Relaxed structures from a DFT study of interstitial O near the interface of amorphous SiO2 on amorphous InGaZnO4

They can include metastable forms and reference structures, such as a clean host or a free molecule. Learned potentials proposed many of the starting structures, and made any amorphous part.

A periodic cell (Ga20In20O151Si35Zn20, charge +2), relaxed in r2SCAN:
246
Lattice="11 0 0 0 11 0 0 0 26.3236" pbc="T T T"
Si 9.328 10.102 0.101
O 7.635 9.981 0.171
O 4.721 10.284 0.156
O 6.736 1.905 0.444
O 9.767 0.563 0.513
O 1.56 7.479 0.52
Zn 8.844 2.166 0.63
O 4.653 3.759 0.601
Zn 0.464 5.795 0.558
Ga 6.291 0.164 0.725
O 2.156 2.513 0.737
O 2.052 10.411 0.821
In 5.42 5.812 0.914
O 9.558 6.022 1
O 6.647 7.492 1.171
O 10.016 9.043 1.157
In 8.645 7.583 1.893
Ga 0.933 8.766 1.858
Zn 3.03 3.893 1.955
In 1.891 1.022 2.189
O 9.081 3.25 2.208
O 1.097 4.763 2.189
O 6.077 10.826 2.501
Zn 4.622 9.419 2.618
O 4.329 5.445 2.682
O 2.731 8.485 2.815
Ga 10.727 3.653 2.866
O 10.99 7.522 3.084
O 6.038 2.89 3.181
O 0.737 10.274 3.162
O 3.516 10.965 3.312
O 0.498 2.068 3.366
O 3.181 2.575 3.444
Zn 7.885 2.527 3.493
Zn 3.7 7.032 3.719
O 8.192 8.58 3.674
Ga 5.589 4.563 3.775
Zn 7.432 10.322 3.837
O 7.052 5.681 3.914
Zn 0.857 5.958 3.851
In 5.042 1.25 3.979
Ga 2.273 9.85 4.125
O 8.577 0.861 4.244
O 5.155 8.285 4.223
O 10.403 4.585 4.501
In 10.669 0.634 4.65
Zn 6.859 7.46 4.837
In 10.002 8.218 4.785
O 2.445 6.195 4.945
Ga 2.567 2.248 5.154
O 6.204 10.948 5.268
O 1.762 0.605 5.419
O 4.81 4.633 5.446
In 8.442 4.991 5.364
O 7.339 3.2 5.59
O 2.654 9.06 5.707
O 10.49 9.903 5.797
O 4.269 1.922 5.919
O 8.633 7.003 5.873
Zn 5.057 9.38 5.908
O 0.235 7.066 6.134
In 7.936 1.247 6.339
O 10.138 1.908 6.3
O 1.902 3.601 6.284
Zn 10.9 3.71 6.291
Ga 3.192 5.013 6.259
Ga 1.955 7.551 6.495
Ga 5.675 3.542 6.719
O 6.21 7.987 6.878
In 2.026 10.534 7.248
O 9.482 4.81 7.299
O 3.163 6.46 7.426
Ga 10.012 6.68 7.498
O 4.271 10.175 7.532
Ga 4.551 0.996 7.637
O 6.174 1.869 7.591
O 8.081 10.568 7.604
O 6.574 4.949 7.688
Zn 9.981 9.911 7.666
O 4.047 3.981 7.894
Ga 7.504 8.812 7.899
Zn 5.367 6.605 8.062
O 1.629 8.659 8.203
O 2.802 1.302 8.281
Zn 10.425 1.727 8.294
O 9.225 8.172 8.3
O 8.553 2.25 8.427
Ga 2.46 3.106 8.433
O 0.337 0.039 8.451
Ga 7.983 4.057 8.573
O 0.62 3.29 8.756
O 0.368 6.213 8.801
Ga 6.926 1.408 9.341
In 2.279 7.008 9.419
O 4.389 7.6 9.487
O 5.121 0.681 9.649
Ga 10.766 4.697 9.627
O 6.841 8.987 9.626
In 4.795 9.591 9.669
O 6.713 3.229 9.918
Zn 4.98 4.179 9.871
O 8.929 4.954 9.91
Zn 0.936 9.638 9.925
O 3.251 3.133 10.231
O 6.129 5.855 10.594
O 2.87 10.142 10.642
O 3.306 5.686 10.7
O 7.738 0.645 10.835
In 3.189 1.169 10.793
O 10.309 10.265 10.78
In 8.361 9.543 10.904
Ga 7.857 5.787 11.227
O 1.409 8.063 11.177
O 0.49 4.977 11.313
Ga 4.704 6.739 11.344
O 9.803 2.538 11.358
Zn 2.313 4.237 11.504
Ga 10.558 0.882 11.675
O 8.864 7.287 11.664
O 1.286 1.516 11.803
In 7.777 2.622 11.761
O 4.727 8.48 12.074
In 10.996 6.941 12.193
O 5.746 2.46 12.353
Zn 10.578 3.839 12.625
O 7.718 4.575 12.613
In 2.714 9.278 12.655
O 3.627 0.943 12.908
O 7.576 9.438 12.856
O 4.542 5.527 13.137
O 9.861 0.075 13.278
O 2.443 3.88 13.415
O 2.056 6.416 13.437
Si 5.074 1.457 13.477
Ga 5.746 9.152 13.55
O 10.281 5.539 13.629
Zn 8.52 7.887 13.618
O 10.44 8.451 13.598
O 5.949 0.098 13.675
Zn 7.897 0.204 13.669
O 1.306 10.415 13.78
In 1.815 1.723 13.897
In 6.079 4.127 13.901
O 8.172 2.095 13.995
Si 3.179 5.211 13.978
O 10.839 2.617 14.095
O 2.317 7.618 14.064
Si 10.776 9.96 14.082
O 6.599 7.704 14.413
O 4.077 9.365 14.492
O 5.002 2.498 14.697
Si 9.447 2.533 14.943
Si 9.782 5.457 15.169
O 8.651 6.647 15.36
O 9.09 4.029 15.459
O 6.381 5.229 15.536
O 3.37 5.421 15.537
Si 6.989 6.679 15.631
O 10.265 10.049 15.621
O 2.257 1.923 15.849
O 0.034 5.653 16.146
Si 4.037 9.675 16.109
O 9.681 1.55 16.194
O 5.347 10.583 16.339
O 7.862 10.75 16.493
Si 9.46 0.011 16.645
O 2.704 10.443 16.578
O 4.226 8.361 17.006
Si 2.476 0.974 17.121
O 4.403 3.67 17.138
Si 3.554 5.016 17.104
O 6.646 7.316 17.065
Si 6.495 0.159 17.295
O 6.301 1.758 17.437
O 2.049 4.869 17.694
Si 0.544 5.471 17.665
Si 5.238 7.443 17.875
O 3.766 1.36 18.041
Si 4.953 2.462 18.026
O 4.414 6.064 17.989
O 1.2 1.052 18.101
O 9.943 10.749 18.148
O 0.546 6.965 18.288
O 10.53 4.52 18.497
O 6.459 10.508 18.772
Si 10.919 0.726 19.012
O 10.033 2.046 19.311
O 5.693 8.055 19.308
O 5.335 3.015 19.5
O 2.576 8.072 19.612
Si 1.119 7.366 19.733
Si 10.305 3.559 19.783
Si 5.832 9.569 19.922
O 4.303 9.935 20.332
O 0.38 0.027 20.378
O 3.109 4.034 20.43
O 0.129 8.402 20.481
O 1.286 6.021 20.604
O 0.638 3.501 20.686
Si 4.679 3.834 20.715
O 9.084 4.102 20.722
O 5.283 5.332 20.893
Si 3.305 8.79 20.879
Si 1.752 4.567 21.104
Si 0.599 9.728 21.301
O 6.677 9.717 21.283
O 2.151 9.528 21.737
O 4.048 7.631 21.751
O 4.894 3.014 22.089
Si 5.023 6.388 22.092
Si 8.793 3.951 22.305
O 6.483 6.957 22.452
O 7.492 3.041 22.563
O 1.923 4.685 22.702
O 10.765 9.895 22.652
Si 6.694 10.35 22.794
O 6.024 0.821 22.85
O 8.907 8.044 22.877
Si 6.066 2.415 23.019
O 10.129 3.389 23.022
O 8.541 5.399 23.067
O 8.268 10.597 23.128
Si 7.861 6.883 23.246
O 4.38 5.553 23.355
Si 9.416 9.506 23.402
Si 2.927 5.039 23.902
O 6.009 9.382 23.874
O 5.753 2.84 24.557
Si 10.569 3.412 24.584
O 2.36 6.324 24.736
O 0.742 2.33 24.829
O 2.977 3.683 24.807
O 7.588 6.935 24.859
O 9.736 9.495 24.982
O 2.838 9.075 25.089
O 2.994 0.906 25.164
O 10.904 4.91 25.172
Si 2.249 2.358 25.438
O 9.142 3.152 25.357
In 8.714 5.26 25.626
In 6.189 8.447 25.644
Si 2.759 7.559 25.705
Si 3.136 10.455 25.922
Si 5.949 3.208 26.112
O 4.314 7.275 26.189
O 6.883 4.549 26.314

A periodic cell (Ga20In20O151Si35Zn20, charge +2), relaxed in r2SCAN:
246
Lattice="11 0 0 0 11 0 0 0 26.3236" pbc="T T T"
Si 9.317 10.1 0.11
O 4.741 10.283 0.09
O 7.628 9.969 0.192
O 6.722 1.896 0.434
O 9.761 0.563 0.497
Zn 0.456 5.798 0.536
O 1.551 7.486 0.515
Zn 8.839 2.163 0.588
O 4.651 3.757 0.585
Ga 6.278 0.154 0.732
O 2.167 2.509 0.724
O 2.085 10.411 0.826
In 5.397 5.801 0.915
O 9.548 6.04 0.959
O 6.591 7.502 1.164
O 10.007 9.05 1.174
In 8.598 7.588 1.819
Ga 0.923 8.748 1.86
Zn 3.013 3.875 1.958
O 9.046 3.291 2.143
In 1.91 1.017 2.187
O 1.079 4.753 2.161
O 6.061 10.775 2.505
O 4.299 5.416 2.689
Zn 4.639 9.361 2.683
Ga 10.7 3.641 2.817
O 2.766 8.453 2.826
O 0.011 7.513 3.09
O 5.975 2.841 3.179
O 0.734 10.235 3.158
O 0.426 2.027 3.267
O 3.525 10.932 3.333
O 3.12 2.542 3.446
Zn 7.842 2.548 3.398
O 8.147 8.537 3.612
Ga 5.535 4.51 3.794
Zn 0.846 5.928 3.82
Zn 3.68 6.987 3.756
Zn 7.471 10.305 3.813
O 7.008 5.615 3.893
In 5.061 1.178 4.019
Ga 2.272 9.825 4.12
O 8.538 0.904 4.161
O 5.145 8.223 4.323
O 10.387 4.568 4.461
In 10.628 0.629 4.59
In 9.941 8.208 4.74
Zn 6.856 7.404 4.797
O 2.41 6.146 4.968
Ga 2.559 2.19 5.172
In 8.423 4.953 5.341
O 6.272 10.872 5.301
O 1.69 0.56 5.392
O 4.763 4.573 5.474
O 7.305 3.184 5.575
O 2.567 9.025 5.711
O 10.087 9.972 5.737
O 8.559 6.978 5.829
O 4.245 1.809 5.9
Zn 5.134 9.293 6.011
O 0.145 7.123 6.119
Zn 10.884 3.707 6.246
In 7.932 1.225 6.277
O 10.118 1.904 6.25
O 1.876 3.546 6.296
Ga 3.168 4.968 6.332
Ga 1.892 7.486 6.435
Ga 5.685 3.525 6.737
O 6.209 7.958 7.121
In 2.03 10.51 7.235
O 9.478 4.809 7.26
O 2.958 6.396 7.475
Ga 9.937 6.69 7.48
O 6.165 1.845 7.564
O 4.274 10.106 7.568
Ga 4.559 0.939 7.663
O 6.596 4.894 7.725
Zn 9.948 9.927 7.655
O 7.949 10.722 7.847
O 4.02 3.858 7.911
Ga 7.467 8.903 8.043
O 2.783 1.234 8.192
O 1.538 8.712 8.202
Zn 10.438 1.736 8.252
O 9.188 8.222 8.273
O 0.297 0.038 8.42
O 8.59 2.246 8.391
Ga 2.41 3.006 8.437
Zn 5.734 6.558 8.495
Ga 7.987 4.004 8.594
O 0.603 3.278 8.808
O 0.28 6.257 8.792
Ga 7.08 1.21 9.21
In 2.181 7.103 9.363
O 5.141 0.648 9.646
Ga 10.769 4.732 9.62
O 4.287 7.534 9.65
In 4.775 9.555 9.741
Zn 4.941 3.628 9.819
O 6.845 9.027 9.783
O 6.746 3.114 9.885
O 8.944 4.926 9.89
Zn 0.911 9.695 9.959
O 3.142 2.898 10.246
O 2.721 5.345 10.467
O 6.432 6.242 10.472
O 4.085 5.253 10.595
O 2.865 10.081 10.741
O 7.763 0.604 10.833
O 10.366 10.372 10.878
In 3.255 1.04 11.006
In 8.437 9.548 11.038
O 1.346 8.068 11.114
Ga 8.032 5.853 11.238
O 9.726 2.51 11.439
O 0.35 4.922 11.38
Ga 4.964 6.806 11.416
Zn 1.935 3.758 11.54
O 9.016 7.34 11.72
In 7.671 2.537 11.757
Ga 10.602 0.94 11.854
O 1.304 1.735 11.944
O 4.811 8.558 12.086
O 5.655 2.513 12.327
In 0.19 6.906 12.392
O 7.727 4.562 12.547
Zn 10.218 3.931 12.659
In 2.717 8.94 12.756
O 7.655 9.504 12.984
O 3.582 1.094 13.104
O 4.619 5.725 13.06
O 2.23 6.843 13.337
O 9.949 0.101 13.421
O 2.48 4.128 13.386
Si 5.091 1.539 13.546
O 5.947 0.159 13.637
Ga 5.783 9.224 13.587
O 10.191 5.574 13.7
Zn 8.573 7.898 13.661
O 10.469 8.426 13.72
O 1.391 10.243 13.724
Si 3.136 5.573 13.836
Zn 7.93 0.218 13.907
In 6.045 4.217 13.887
In 1.873 2.059 14.04
O 8.184 2.13 14.05
O 10.804 2.752 14.113
Si 10.868 9.934 14.153
O 6.62 7.7 14.359
O 4.08 9.225 14.526
O 5.124 2.564 14.767
Si 9.443 2.588 15.006
Si 9.745 5.499 15.259
O 3.426 5.582 15.428
O 6.384 5.283 15.54
O 8.639 6.701 15.464
O 9.066 4.068 15.565
Si 6.972 6.74 15.636
O 10.4 10.077 15.712
O 2.089 2.089 16.008
Si 4.04 9.723 16.093
O 9.743 1.586 16.226
O 0.038 5.726 16.161
O 5.394 10.596 16.252
O 7.906 10.808 16.404
O 2.736 10.585 16.463
Si 9.516 0.042 16.661
Si 3.588 5.099 16.982
O 6.587 7.452 17.019
O 4.42 3.739 17.058
O 4.167 8.51 17.133
Si 6.519 0.187 17.234
Si 2.456 1.041 17.162
O 6.311 1.782 17.397
O 2.093 4.927 17.597
Si 0.595 5.527 17.659
O 4.424 6.127 17.92
Si 5.209 7.527 17.883
O 3.782 1.436 18.02
Si 4.972 2.536 17.959
O 1.239 0.945 18.214
O 9.893 10.788 18.194
O 0.613 7.014 18.297
O 10.59 4.57 18.498
O 6.492 10.504 18.698
Si 10.896 0.734 19.067
O 10.053 2.096 19.29
O 5.716 8.075 19.327
O 5.372 3.104 19.426
O 2.632 8.118 19.631
Si 1.186 7.396 19.746
Si 10.33 3.604 19.772
Si 5.879 9.604 19.895
O 4.361 9.992 20.328
O 3.117 3.989 20.41
O 0.263 0.053 20.47
O 0.191 8.414 20.511
O 1.365 6.033 20.584
O 0.648 3.524 20.689
Si 4.698 3.863 20.67
O 9.108 4.155 20.708
O 5.227 5.388 20.863
Si 3.35 8.862 20.886
Si 1.785 4.568 21.091
O 6.746 9.768 21.241
Si 0.619 9.748 21.34
O 2.194 9.63 21.714
O 4.07 7.705 21.785
O 4.955 3.036 22.036
Si 5.015 6.426 22.084
Si 8.821 3.979 22.291
O 6.495 6.952 22.426
O 7.533 3.054 22.543
O 1.946 4.689 22.688
O 10.835 9.833 22.728
O 6.072 0.839 22.839
Si 6.753 10.373 22.765
O 8.909 8.047 22.875
Si 6.103 2.435 22.992
O 10.16 3.414 22.998
O 8.551 5.411 23.081
O 8.33 10.615 23.101
Si 7.856 6.895 23.245
O 4.383 5.583 23.35
Si 9.44 9.494 23.415
O 6.076 9.384 23.832
Si 2.935 5.05 23.895
O 5.775 2.862 24.53
Si 10.578 3.416 24.564
O 2.344 6.326 24.728
O 0.749 2.334 24.817
O 2.986 3.689 24.796
O 7.566 6.942 24.856
O 9.711 9.465 25.003
O 2.994 0.908 25.147
O 2.829 9.078 25.076
O 10.905 4.909 25.163
O 9.141 3.147 25.316
Si 2.257 2.363 25.425
In 8.704 5.251 25.595
In 6.155 8.46 25.62
Si 2.746 7.563 25.695
Si 3.143 10.459 25.905
Si 5.95 3.209 26.095
O 4.299 7.269 26.172
O 6.884 4.547 26.319

A periodic cell (Ga20In20O151Si35Zn20, charge +2), relaxed in r2SCAN:
246
Lattice="11 0 0 0 11 0 0 0 26.3236" pbc="T T T"
Si 9.334 10.074 0.115
O 4.739 10.262 0.102
O 7.641 9.95 0.19
O 6.731 1.869 0.408
O 9.785 0.534 0.503
Zn 0.456 5.777 0.515
O 1.567 7.457 0.51
Zn 8.841 2.126 0.56
O 4.655 3.723 0.564
Ga 6.288 0.133 0.723
O 2.166 2.466 0.706
O 2.079 10.376 0.799
In 5.421 5.776 0.874
O 9.55 6.017 0.969
O 6.606 7.48 1.165
O 10.015 9.018 1.176
In 8.604 7.567 1.842
Ga 0.942 8.74 1.841
Zn 3.046 3.834 1.92
O 9.075 3.213 2.145
O 1.079 4.686 2.114
In 1.899 0.983 2.164
O 6.08 10.787 2.502
O 4.355 5.384 2.652
Zn 4.651 9.376 2.678
Ga 10.713 3.584 2.82
O 2.761 8.453 2.825
O 0.034 7.487 3.067
O 0.751 10.246 3.121
O 6.043 2.836 3.172
O 3.529 10.931 3.311
O 0.503 2.024 3.357
O 3.175 2.533 3.423
Zn 7.89 2.465 3.411
Zn 3.749 6.975 3.644
O 8.171 8.536 3.646
Zn 0.834 5.864 3.721
Ga 5.601 4.508 3.768
Zn 7.446 10.29 3.838
O 7.049 5.636 3.915
In 5.046 1.21 3.995
Ga 2.269 9.839 4.117
O 8.578 0.843 4.232
O 5.157 8.23 4.291
O 10.393 4.521 4.464
In 10.656 0.606 4.635
In 9.978 8.157 4.728
O 2.454 6.043 4.801
Zn 6.868 7.409 4.871
Ga 2.547 2.188 5.13
O 6.228 10.916 5.283
O 1.75 0.535 5.392
O 4.818 4.566 5.441
In 8.448 4.941 5.351
O 7.319 3.172 5.614
O 2.597 8.998 5.697
O 10.508 9.844 5.716
O 8.636 6.956 5.847
O 4.241 1.862 5.902
Zn 5.125 9.333 5.982
O 0.211 7.044 6.098
Ga 1.974 7.355 6.114
In 7.893 1.23 6.334
O 10.111 1.862 6.327
O 1.862 3.539 6.25
Zn 10.879 3.672 6.288
Ga 3.204 4.892 6.263
Ga 5.704 3.536 6.74
O 6.285 7.968 6.966
In 2.044 10.46 7.224
O 9.48 4.789 7.292
O 3.072 6.443 7.262
Ga 10.025 6.65 7.491
O 4.268 10.156 7.544
Ga 4.5 0.987 7.644
O 6.128 1.858 7.626
Zn 10.004 9.857 7.556
O 8.154 10.573 7.561
O 6.604 4.927 7.712
O 3.972 3.916 7.88
Ga 7.539 8.876 7.948
O 2.736 1.249 8.221
Zn 10.335 1.729 8.335
O 9.252 8.158 8.284
O 0.285 0.055 8.388
Zn 5.784 6.643 8.403
O 1.593 8.802 8.436
O 8.49 2.26 8.493
Ga 2.384 3.023 8.466
Ga 7.994 4.066 8.63
O 0.422 6.174 8.747
O 0.558 3.271 8.803
In 2.389 6.94 9.16
Ga 6.821 1.488 9.418
O 4.403 7.651 9.444
O 5.03 0.721 9.697
Ga 10.802 4.74 9.688
O 6.843 9.109 9.652
Zn 4.85 4.114 9.819
In 4.728 9.636 9.765
Zn 0.768 9.809 9.85
O 8.962 4.97 9.945
O 6.627 3.312 9.962
O 3.126 3.05 10.257
O 6.303 6.16 10.437
O 3.541 5.553 10.49
O 2.796 10.142 10.811
O 10.245 10.505 10.76
O 7.64 0.721 10.901
In 3.122 1.147 10.983
In 8.334 9.645 10.975
O 2.021 7.713 11.13
O 0.745 8.328 11.132
Ga 7.925 5.883 11.25
Ga 4.766 6.775 11.287
O 9.747 2.569 11.45
O 0.524 5.047 11.377
Zn 2.384 4.351 11.504
O 8.938 7.34 11.744
Ga 10.564 0.969 11.888
In 7.724 2.691 11.86
O 1.261 1.657 11.998
O 4.786 8.541 12.05
O 5.689 2.514 12.393
Zn 10.601 3.837 12.647
O 7.544 4.676 12.596
In 0.086 6.857 12.556
In 2.777 9.061 12.831
O 7.583 9.51 12.912
O 3.582 1.071 13.073
O 4.479 5.785 13.061
O 9.898 0.029 13.389
O 2.393 4.219 13.446
O 2.093 6.928 13.508
Si 5.072 1.524 13.561
Zn 8.477 7.901 13.636
Ga 5.764 9.201 13.568
O 5.92 0.148 13.721
O 10.131 5.443 13.71
O 10.368 8.392 13.798
O 1.342 10.186 13.784
Zn 7.899 0.221 13.851
In 5.876 4.289 13.871
Si 3.05 5.665 13.929
In 1.899 2.079 14.013
O 8.204 2.112 14.042
O 10.83 2.681 14.181
Si 10.817 9.901 14.185
O 6.614 7.734 14.414
O 4.089 9.217 14.553
O 5.011 2.59 14.757
Si 9.44 2.56 15.029
Si 9.701 5.441 15.275
O 6.313 5.288 15.543
O 3.413 5.631 15.499
O 8.607 6.646 15.472
O 9.043 4.016 15.622
Si 6.952 6.722 15.661
O 10.361 10.072 15.736
O 2.149 2.06 15.98
Si 4.033 9.697 16.132
O 0.014 5.703 16.152
O 9.699 1.56 16.259
O 5.371 10.577 16.31
O 2.723 10.546 16.502
O 7.88 10.771 16.463
Si 9.483 0.021 16.701
Si 3.569 5.099 17.037
O 4.4 3.735 17.075
O 6.586 7.405 17.065
O 4.162 8.457 17.137
Si 2.456 1.026 17.157
Si 6.501 0.177 17.274
O 6.294 1.777 17.394
O 2.065 4.913 17.623
Si 0.567 5.52 17.655
Si 5.205 7.498 17.919
O 3.772 1.422 18.035
Si 4.957 2.526 17.966
O 4.408 6.103 17.995
O 1.219 0.967 18.187
O 9.892 10.768 18.227
O 0.598 7.011 18.288
O 10.559 4.57 18.495
O 6.469 10.523 18.75
Si 10.9 0.734 19.07
O 10.044 2.088 19.299
O 5.366 3.095 19.429
O 5.706 8.073 19.352
O 2.62 8.113 19.636
Si 1.168 7.397 19.739
Si 10.319 3.599 19.769
Si 5.866 9.598 19.93
O 3.118 4.015 20.398
O 4.349 9.976 20.371
O 0.305 0.063 20.468
O 0.173 8.423 20.495
O 1.34 6.039 20.588
O 0.647 3.526 20.672
Si 4.694 3.859 20.67
O 9.098 4.15 20.704
O 5.253 5.37 20.876
Si 3.336 8.836 20.907
Si 1.777 4.574 21.081
Si 0.614 9.745 21.338
O 6.745 9.742 21.268
O 2.178 9.593 21.741
O 4.054 7.668 21.792
O 4.934 3.016 22.029
Si 5.016 6.405 22.095
Si 8.811 3.965 22.284
O 6.487 6.951 22.446
O 7.519 3.043 22.527
O 1.944 4.677 22.679
O 10.811 9.842 22.714
O 6.061 0.825 22.829
Si 6.741 10.358 22.785
O 8.906 8.035 22.878
Si 6.091 2.42 22.978
O 10.151 3.393 22.984
O 8.545 5.396 23.077
O 8.313 10.601 23.14
Si 7.858 6.879 23.249
O 4.387 5.55 23.354
Si 9.434 9.482 23.424
Si 2.935 5.02 23.889
O 6.048 9.382 23.852
O 5.768 2.845 24.515
Si 10.574 3.395 24.55
O 2.351 6.292 24.73
O 0.742 2.308 24.801
O 2.981 3.654 24.782
O 7.574 6.922 24.861
O 9.728 9.439 25.006
O 2.993 0.874 25.125
O 10.904 4.888 25.147
O 2.844 9.045 25.06
O 9.137 3.129 25.302
Si 2.251 2.326 25.406
In 8.716 5.233 25.598
In 6.171 8.442 25.627
Si 2.758 7.534 25.686
Si 3.149 10.428 25.889
Si 5.955 3.179 26.078
O 4.312 7.245 26.163
O 6.892 4.516 26.302

A periodic cell (Ga20In20O151Si35Zn20, charge +2), relaxed in r2SCAN:
246
Lattice="11 0 0 0 11 0 0 0 26.3236" pbc="T T T"
O 6.889 4.543 0.001
Si 9.326 10.094 0.112
O 4.736 10.278 0.118
O 7.635 9.971 0.177
O 6.734 1.895 0.438
O 9.765 0.554 0.522
O 1.558 7.472 0.519
Zn 8.843 2.159 0.619
O 4.655 3.751 0.591
Zn 0.457 5.789 0.563
Ga 6.289 0.154 0.727
O 2.163 2.497 0.733
O 2.074 10.399 0.818
In 5.414 5.803 0.915
O 9.548 6.022 0.992
O 6.623 7.497 1.173
O 10.01 9.034 1.169
In 8.62 7.578 1.875
Ga 0.937 8.746 1.863
Zn 3.03 3.874 1.952
In 1.903 1.002 2.189
O 9.075 3.24 2.201
O 1.09 4.742 2.182
O 6.072 10.797 2.501
O 4.324 5.422 2.683
Zn 4.634 9.384 2.651
O 2.753 8.461 2.823
Ga 10.725 3.629 2.862
O 0.008 7.499 3.083
O 6.028 2.862 3.182
O 0.748 10.251 3.15
O 3.522 10.936 3.325
O 0.489 2.039 3.353
O 3.169 2.549 3.438
Zn 7.877 2.507 3.477
Zn 3.699 7.001 3.738
O 8.182 8.563 3.666
Ga 5.577 4.535 3.78
Zn 0.859 5.926 3.847
Zn 7.433 10.304 3.842
O 7.039 5.655 3.913
In 5.044 1.219 3.99
Ga 2.272 9.827 4.133
O 8.575 0.847 4.236
O 5.165 8.242 4.263
O 10.405 4.553 4.502
In 10.665 0.615 4.644
In 9.992 8.189 4.767
O 2.438 6.163 4.948
Zn 6.862 7.429 4.868
Ga 2.563 2.22 5.152
O 6.209 10.914 5.279
O 1.754 0.575 5.412
O 4.796 4.601 5.45
In 8.443 4.965 5.352
O 7.329 3.182 5.592
O 2.643 9.02 5.711
O 8.605 6.986 5.843
O 10.515 9.87 5.77
O 4.259 1.883 5.908
Zn 5.067 9.334 5.951
O 0.197 7.042 6.128
In 7.927 1.238 6.334
O 10.13 1.877 6.313
O 1.897 3.564 6.294
Zn 10.897 3.683 6.308
Ga 3.19 4.992 6.285
Ga 1.919 7.515 6.49
Ga 5.677 3.542 6.734
O 6.242 7.958 6.937
In 2.026 10.501 7.242
O 9.474 4.799 7.28
O 3.027 6.398 7.454
Ga 10.026 6.647 7.528
O 4.274 10.153 7.545
Ga 4.53 0.979 7.627
O 6.158 1.848 7.587
Zn 10.015 9.868 7.631
O 8.137 10.563 7.569
O 6.613 4.941 7.678
O 4.044 3.925 7.892
Ga 7.529 8.845 7.902
O 2.777 1.265 8.249
O 1.604 8.653 8.207
Zn 10.39 1.698 8.315
O 9.234 8.152 8.294
O 8.528 2.248 8.447
Ga 2.425 3.062 8.413
Zn 5.669 6.611 8.353
O 0.322 0.015 8.468
Ga 8.003 4.055 8.572
O 0.587 3.267 8.75
O 0.376 6.182 8.808
Ga 6.869 1.435 9.345
In 2.315 6.96 9.411
O 4.382 7.612 9.49
O 6.85 9.034 9.621
O 5.085 0.69 9.662
Ga 10.802 4.681 9.672
In 4.781 9.595 9.709
O 6.656 3.27 9.908
Zn 4.881 4.138 9.851
O 8.962 4.94 9.907
Zn 0.915 9.615 9.908
O 3.161 3.084 10.218
O 6.26 6.043 10.466
O 3.48 5.575 10.628
O 2.852 10.13 10.696
O 7.735 0.668 10.806
In 3.163 1.15 10.844
O 10.333 10.286 10.835
In 8.369 9.571 10.916
O 1.389 8.041 11.076
Ga 7.924 5.833 11.208
O 0.536 5.015 11.348
O 9.821 2.559 11.353
Ga 4.776 6.716 11.364
Zn 2.346 4.255 11.534
Ga 10.575 0.911 11.718
In 7.79 2.645 11.696
O 8.908 7.335 11.664
O 1.285 1.568 11.858
O 4.741 8.482 12.062
In 0.028 7.011 12.262
O 5.805 2.415 12.362
Zn 10.54 3.892 12.627
O 7.808 4.585 12.563
In 2.682 9.193 12.697
O 7.552 9.485 12.849
O 3.627 0.998 12.948
O 4.824 5.347 13.078
O 2.805 6.599 13.143
O 9.835 0.16 13.324
O 2.537 3.949 13.444
Si 5.09 1.468 13.493
O 10.297 5.583 13.643
Zn 8.487 7.933 13.609
O 10.356 8.539 13.61
Ga 5.719 9.162 13.555
O 5.923 0.088 13.728
Zn 7.866 0.252 13.717
O 1.773 7.399 13.696
O 1.288 10.416 13.754
In 1.833 1.804 13.922
Si 3.43 5.223 13.926
O 8.139 2.184 14.027
In 6.334 4.021 14.006
O 10.83 2.677 14.106
Si 10.754 10.023 14.101
O 6.597 7.708 14.392
O 4.019 9.248 14.5
O 5.064 2.506 14.717
Si 9.445 2.591 14.961
Si 9.794 5.517 15.18
O 8.662 6.706 15.37
O 9.083 4.093 15.467
O 3.486 5.503 15.493
O 6.433 5.25 15.581
Si 7.003 6.716 15.638
O 10.298 10.123 15.655
O 2.203 1.945 15.883
Si 4.002 9.645 16.1
O 9.654 1.608 16.215
O 0.039 5.703 16.157
O 5.33 10.54 16.311
O 7.849 10.778 16.442
O 2.687 10.453 16.549
Si 9.442 0.061 16.653
O 6.637 7.398 17.044
Si 2.45 0.97 17.126
O 4.398 3.667 17.101
Si 3.602 5.045 17.058
O 4.181 8.367 17.054
Si 6.472 0.145 17.259
O 6.27 1.743 17.404
O 2.089 4.92 17.628
Si 0.579 5.503 17.659
Si 5.24 7.465 17.882
O 3.745 1.363 18.037
Si 4.934 2.463 18.003
O 4.471 6.054 17.981
O 1.184 1.008 18.123
O 9.879 10.789 18.168
O 0.576 6.989 18.299
O 10.583 4.536 18.496
O 6.463 10.498 18.738
Si 10.89 0.732 19.03
O 10.034 2.074 19.314
O 5.705 8.057 19.321
O 5.336 3.028 19.469
O 2.602 8.084 19.627
Si 1.147 7.375 19.747
Si 10.326 3.583 19.782
Si 5.853 9.577 19.916
O 4.331 9.95 20.342
O 0.329 0.031 20.403
O 3.114 4.02 20.419
O 0.154 8.402 20.502
O 1.316 6.021 20.603
O 0.648 3.504 20.696
Si 4.687 3.837 20.696
O 9.107 4.142 20.719
O 5.271 5.342 20.884
Si 3.326 8.812 20.89
Si 1.769 4.564 21.104
Si 0.608 9.736 21.317
O 6.714 9.739 21.265
O 2.169 9.568 21.73
O 4.057 7.649 21.77
O 4.917 3.013 22.067
Si 5.025 6.394 22.09
Si 8.809 3.966 22.299
O 6.492 6.951 22.44
O 7.51 3.049 22.541
O 1.94 4.68 22.701
O 10.795 9.875 22.683
O 6.05 0.827 22.849
Si 6.723 10.356 22.784
O 8.912 8.044 22.884
Si 6.086 2.422 23.005
O 10.14 3.397 23.018
O 8.547 5.404 23.082
O 8.296 10.603 23.124
Si 7.861 6.888 23.25
O 4.389 5.555 23.357
Si 9.431 9.501 23.413
Si 2.938 5.034 23.903
O 6.039 9.376 23.853
O 5.774 2.853 24.543
Si 10.573 3.409 24.581
O 2.359 6.313 24.736
O 0.745 2.327 24.826
O 2.986 3.674 24.804
O 7.577 6.936 24.862
O 9.736 9.485 24.996
O 2.837 9.066 25.079
O 2.994 0.897 25.151
O 10.903 4.905 25.175
O 9.144 3.144 25.348
Si 2.254 2.35 25.433
In 8.711 5.255 25.615
In 6.173 8.451 25.636
Si 2.756 7.551 25.702
Si 3.144 10.447 25.909
Si 5.955 3.204 26.105
O 4.31 7.267 26.184
